Crystal & Space group & Theory & Result \\
\hline
Na₃YSc₂Se₆ & C2/m & DFT (r2SCAN) & volume 23.9 Å³ per atom \\
Nb6InSb & Pm-3 & DFT (r2SCAN) & energy of formation -0.20 eV per atom \\
Y₂Rh₃Ir₂B₄ & Fmmm & DFT (r2SCAN) & permittivity at 633 nm (ε1) 4.0; permittivity at 633 nm (ε2) 22 \\
AuSe₂ & P2₁/m & DFT (r2SCAN) & mean Bader charge (Au) 0.11 e; mean Bader charge (Se) -0.06 e \\